compound & case & theory & W–N_LG distance (LG: leaving group) [Å] & unsigned wavenumber of the imaginary mode [1/cm] \\
\hline
the third transition state in the aqueous cleavage of the W-N bond of WO2(OH)-NHWO2OH (a cluster model of the oxidised surface of a nitride of W) by HO2⁻ (keeping its O-O bond) & 3 further explicit waters, etchant at 1 mol/L, a path on which the metal first binds the new group; at this point: H transfer & B3LYP-D4/C-PCM & 2.235 & 195 \\